We ran BLYP on Pd₃Au₂Al (space group #12) and found that its DOS within ~0.4 eV of EF is 0.280 states/eV per atom. We ran PBEsol on BaSnS₃ (space group #12) and found that its lowest photon energy hν with α ≥ 10 μm⁻¹ is 2.477 eV, its spectral reflectance at 589 nm is 25.44 %, its RI at 589 nm is 3.029, its 589 nm extinction coefficient is 0.128, its RI at 193 nm is 2.049 and its 193 nm extinction coefficient is 2.118. When a (101̄0)-oriented surface of Zr₃IrNi₂Zn₃ (space group #189) (18.3 Å thick film) is calculated with r2SCAN, the DOS within ~0.2 eV of EF is 0.716 states/eV per atom. When a (001)-oriented surface of CmAs (space group #225) (8.7 Å thick film) is calculated with r2SCAN, the E_vac − EF is 3.74 eV. When a neutral Sn-on-Ca antisite in Ca6Sn2O (space group P-3m1) (27-atom cell, from the pure elements) is calculated with PET-OMAD-S (machine-learned potential), the energy of formation is 0.33 eV. We ran r2SCAN+D3(BJ) on AuBO₂ (space group #15) and found that its atomic volume is 13.0 Å³/atom. When a (100)-oriented surface of Cd₅SeTe₄ (space group #119) (9.1 Å thick film) is calculated with r2SCAN, the surface energy γ is 0.27 J m⁻². We ran PBEsol on a (112̄0)-oriented surface of Y₃Se₂ (space group #166) (3.9 Å thick film) and found that its E_vac − EF is 3.13 eV. When Y₃NiIn₅ (space group #189) is calculated with HSE06, the DOS within ~0.2 eV of EF is 0.252 states/eV per atom. We ran HSE06 on the point defect Cl_O in Ba₂ScBiO₆ (space group #148) (1 out of 18) and found that its calculated width of the largest electronic gap close to EF is 1.909 eV, its calculated gap between the highest occupied and lowest unoccupied levels is 0.994 eV, its cell spin magnetic moment is 1 Bohr magnetons and its maximum site-projected spin moment is 0.166 Bohr magnetons. We ran PET-MAD-S 1.6 (machine-learned potential) on the point defect Pt_Ir (site 1 of 2) in Zr₂MnIr₂CuAl₂ (space group #115) (1 out of 8) and found that its substitution energy is -0.14 eV. When the (100) surface of TaNi7As2 (space group I4/mmm) (3.7 Å film) is calculated with SOGGA, the calculated VBM–CBM gap is 0.00 eV.